Calculated properties

Q: What does rev-vdW-DF2 give for the band of the O-H stretch of weakly hydrogen-bonded OH bonded to three La (the lower in wavenumber of 2 such; one mode per cell) at the reacting site before the step O-H* + O-HfCl3* → (O)2HfCl2* + HCl (earlier: HfCl4 binds at O-H and loses Cl as HCl) on hydroxylated hexagonal La2O3(0001), with 10.0 OH per nm² (1.2 nm² cell) (remark: not checked against measurements; one of several forms of this termination)?
A: The IR band intensity per simulation cell (electric field along the surface normal) is 27 km/mol.